| compound | symmetry | system | functional | remark | result |
|---|---|---|---|---|---|
| Sr2CdAsSb | Cmc21 | +0.5% biaxial strain in the (010) plane | PET-OMat-S (machine-learned potential) | - | atomic volume 32 Å3/atom |
| Ba3Bi2FeO9 | P-3m1 | strained +4.5% in shear between [11-20] and [1-100] | r²SCAN | - | average nearest-neighbor distance ⟨d_NN⟩ 2.234 Å; minimum distance from Fe to its nearest neighbors 1.968 Å; maximum first-shell Fe–neighbour separation r_max 2.068 Å |
| PTe | I4/mmm | - | HSE | - | ΔH_f 0.3 eV per atom |
| F6LuRh | R-3 | - | r²SCAN | without LO-TO splitting | highest-frequency Γ mode without LO–TO splitting 615 1/cm |